[r²SCAN] TaNi2Cu (Pmmn): Ni–Cu nearest-neighbor distance = 2.49 Å, Ta–Ni nearest-neighbor distance = 2.54 Å